First-principles data

Q: What does DFT-r2SCAN give for brownmillerite-type In₂O₅Sr₂ (uniaxial strain ε = -1% along [010])?
A: The electron band mass is 0.32 m₀.

Task: estimate the DFT-r2SCAN result for OSe₂Tl₆ (P3̄m1).
Answer: electron band mass 0.20 m₀

Q: What does DFT-PBEsol give for Ag2Zn2AlGaSe6 (P1) (remark: doubtful: the gap is so narrow that the bands may be inverted)?
A: The electron band mass is 0.07 m₀.

Q: What does HSE06+D3(BJ) give for C6H8N2O3 (C2/c) (at 6 GPa)?
A: The electron band mass is 2.55 m₀.